Simulation summary

According to PBEsol ΔSCF on r²SCAN+rVV10 geometries, a Si atom (bonded to 4 Cl, and to 2 N of the surface) of intact adsorbed SiCl4 on (10-10) surface of β-Si₃N₄ with NH₂ and NH coverages of 4.5 and 4.5 nm⁻² (surface coverage 0.76 nm⁻²) (remark: not checked against measurements) has a ΔE_B(Si 2p3/2) relative to Si bound to 4 Cl in SiCl₄(g) of -3.32 eV.